At the r2SCAN+rVV10 level, Hg2TeS in I-42d shows an electric field gradient V_zz at Te of -4.56 ×10²¹ V/m², an electric field gradient asymmetry η at the tellurium nucleus of 0.00, an electric field gradient V_zz at S of 1.46 ×10²¹ V/m², an electric field gradient asymmetry η at the sulfur nucleus of 0.00, a magnitude of the S quadrupole coupling constant of 2.44 MHz and a maximum sulfur nuclear quadrupole resonance (NQR) frequency of 1.22 MHz. According to DFT-r2SCAN, Sc6AgAl5 in Cmmm has a Sc 3d PDOS at E_F (states/eV/Sc atom) of 0.76, an Ag 4d PDOS at E_F (states/eV/Ag atom) of 0.15 and an Al 3p PDOS at E_F (states/eV/Al atom) of 0.20.